B3LYP-D4/C-PCM with no outer waters run on aqueous [Mo(H3SiO4)(H2O)5]²⁺ ion, octahedral, quartet, ligand bound by 1 O, protonated at O ×3; ligand, in any protonation state: silicate finished: length of the molybdenum–oxygen bond to the ligand = 2.023 Å, r_min(Mo–O_water) = 2.152 Å, longest Mo–OH2 bond length = 2.189 Å